Calculated properties

Calculations on BiMn2O5 (Pbam) with optB86b-vdW yield a spin magnetic moment of Mn of 2.97 μB. Calculations on BaMnO3 (P63mc) with revTPSS yield a spin magnetic moment of Mn of 2.23 μB. As measured, BaMnO3 (hexagonal, P63/mmc) has an ordered moment of 3 μB (for Mn, 1.8 K). With BEEF-vdW, we obtain for B1 MnO a spin magnetic moment of Mn of 4.15 μB. In experiments on MnO (Fm-3m), the ordered moment is 4.58 μB (for Mn). With revPBE+D3, we obtain for L12 Mn3Ir (Pm-3m) a spin magnetic moment of Mn of 2.56 μB. Experiment gives it an ordered moment of 2.6 μB (L12 (AuCu3 type), for Mn).